At the r²SCAN level, the As$_2$PdZr(100) surface in P4/nmm, no. 129 (7.7 Å film) shows a work function of 4.64 eV.